First-principles data

AgCdAlTe3 in Cm by DD-r2SCANH with spin-orbit coupling → DD-r²SCANH Eg(min. direct) − Eg(fundamental) 0.00 eV